DFT results

According to HISS, interstitial H next to interstitial O in zinc-blende SiGe (F-43m) (an ordered alloy, net spin 0 μB at charge +1 and 1 μB at charge 0, in a metastable form at charge +1) (remark: one charge is never the lowest (negative U)) has a mass-weighted lattice relaxation ΔQ between the +1 and 0 charge states of 7.13 amu^½ Å and a largest single-atom relaxation between charge states +1 and 0 of 1.13 angstrom.

According to rev-vdW-DF2, Al adatom on Rh(211) precovered with 5.6 Al atoms per nm² (1.78 nm² surface supercell) (remark: this method missed its lab check on clean surfaces; the clean surface's cell may differ in width) has a change in adsorbate binding energy from the clean surface (positive = weakened, negative = strengthened) of 0.74 eV.

According to DFT (r2SCAN), hexagonal AlN (P63mc) with Pb substituting for 2.78% of the Al atoms (1.3×10²¹ cm⁻³) (regularly spaced neutral dopants, constrained to the pristine r2SCAN cell, no SO coupling) (remark: not checked against measurements) has a doping-induced valence band edge shift (aligned at the host cores) of -0.005 eV, a Bloch character retained by the valence band edge of 85 %, a Pb share of the VB edge of 1.6 % and an exchange splitting of the valence band maximum (minority minus majority spin) of 0.062 eV.

According to r²SCAN+rVV10, the etch step (*CH2)Si(CH3)3 + HF(g) + NH3(g) → *CH3 + NH3(g) + SiF(CH3)3(g) (HF breaking the last Si-C back bond, with NH3 as the proton's relay) on α-cristobalite SiO2(101) surface with 4.9 single silanols/nm² (1.63 nm² supercell) has a change in zero-point energy on co-adsorption of the two molecules before they react of 0.16 eV and a ΔE_ZPE (separated reactants → separated products) of 0.10 eV.